DFT results

Formula & Symmetry & System & Functional & Remark & Formation energy [eV] \\
\hline
orthorhombic ZrMoSi & Fmmm & neutral vacancy on the Si sublattice, 24-atom simulation cell, with respect to the elemental phases & PET-OMAD-S (machine-learned potential) & - & 3.29 \\
monoclinic MnZn$_{4}$Te$_{5}$ & Cm & neutral Mn on the Te site (site 3 of 5), 30-atom simulation cell, with respect to the elemental phases & GGA-PBE & doubtful & 4.10 \\
rhombohedral V$_{2}$CoNiSi$_{2}$ & R3m & neutral vacancy on the Ni sublattice, 24-atom simulation cell, with respect to the elemental phases & GGA-PBEsol & - & 1.36 \\
monoclinic ordered Mg$_{0.8}$Zn$_{0.2}$O & C2/m & neutral vacancy on the O sublattice (next to 4 Mg and 2 Zn), 30-atom simulation cell, with respect to the elemental phases & SevenNet-0 (machine-learned potential) & - & 5.78 \\
orthorhombic Ba$_{3}$TaTi$_{2}$O$_{9}$ & Cmmm & neutral vacancy on the Ti sublattice, 30-atom simulation cell, with respect to the elemental phases & GGA-PBEsol & - & 9.88 \\
Sc2Ta2GaAs & F222 & neutral As vacancy, 36-atom cell, from the pure elements & GGA-PBE & - & 4.00 \\
orthorhombic ordered WGe$_{0.5}$Si$_{1.5}$ & Cmmm & neutral Ge on the Si site (next to 1 Ge, 4 Si and 5 W), 24-atom simulation cell, with respect to the elemental phases & PET-OMat-S (machine-learned potential) & - & 0.68 \\
rhombohedral ordered PbS$_{0.5}$Se$_{0.5}$ & R$\bar{3}$m & neutral vacancy on the Pb sublattice, 28-atom simulation cell, with respect to the elemental phases & GGA-PBEsol & doubtful & 2.35 \\
delta3-MoN & - & neutral vacancy on the Mo sublattice (site 2 of 2), 32-atom host supercell, N-rich regime & vdW-DF-C09 & doubtful: it includes the strain energy of another functional's geometry & -0.01 \\
trigonal ScInCS & P3m1 & neutral vacancy on the In sublattice, 36-atom simulation cell, with respect to the elemental phases & GGA-PBEsol & - & 3.97 \\
tetragonal TiBrCl & P4/nmm & neutral Ti on the Br site, 24-atom simulation cell, with respect to the elemental phases & DFT-LDA & doubtful & 3.89 \\
tetragonal Y$_{2}$ScInN$_{4}$ & I4/mmm & neutral Y self-interstitial, 32-atom simulation cell, with respect to the elemental phases & MACE-MPA-0 (machine-learned potential) & - & 6.43 \\
zinc blende ZnSe & F$\bar{4}$3m & neutral vacancy on the Zn sublattice, 32-atom host supercell, Se-rich regime & GGA-PBE & - & 1.84 \\
orthorhombic ordered Si$_{0.5}$Ge$_{0.5}$ & Pmma & neutral Si self-interstitial, 32-atom host supercell, Si-rich regime & vdW-DF & doubtful: it includes the strain energy of another functional's geometry & 4.94 \\
hexagonal ordered Sn$_{0.25}$Ge$_{0.75}$ & P6$_{3}$mc & neutral vacancy on the Ge sublattice (next to 1 Ge and 3 Sn), 32-atom host supercell, Ge-rich regime & WC & doubtful: it includes the strain energy of another functional's geometry & 1.07 \\
tetragonal La$_{2}$FeCoSi$_{2}$ & P$\bar{4}$m2 & neutral Si on the Fe site, 24-atom simulation cell, with respect to the elemental phases & MACE-MPA-0 (machine-learned potential) & - & 0.55 \\
monoclinic MgV$_{2}$O$_{6}$ & C2/m & neutral vacancy on the O sublattice (2-fold site), 27-atom simulation cell, with respect to the elemental phases & GGA-PBEsol & - & 4.56 \\
Pt2S2SeTe & Pm & neutral Se interstitial, 24-atom cell, from the pure elements & optB88-vdW & doubtful: it includes the strain energy of another functional's geometry & 3.57 \\
orthorhombic Ga$_{2}$AlAs$_{2}$Sb & Imm2 & neutral vacancy on the As sublattice (next to 4 Ga), 30-atom simulation cell, with respect to the elemental phases & GGA-PBE & - & 3.10 \\
orthorhombic YSc$_{3}$In$_{2}$N$_{6}$ & Pmm2 & neutral N self-interstitial, 24-atom simulation cell, with respect to the elemental phases & PET-OMat-S (machine-learned potential) & - & 2.37 \\
trigonal CaSbAsO$_{6}$ & P312 & neutral vacancy on the O sublattice, 27-atom simulation cell, with respect to the elemental phases & revTPSS & doubtful: it includes the strain energy of another functional's geometry & 3.47 \\
wurtzite HgTe & P6$_{3}$mc & neutral vacancy on the Te sublattice, 36-atom host supercell, Hg-rich regime & r2SCAN meta-GGA & - & 1.71 \\
tetragonal SnSSe & I4$_{1}$md & neutral H in an interstitial position, 24-atom simulation cell, with respect to the elemental phases & DFT-LDA & - & -0.03 \\
CdZnAl4O8 & F-43m & neutral O vacancy (next to 3 Al and 1 Zn), 28-atom cell, from the pure elements & r2SCAN meta-GGA & - & 6.37 \\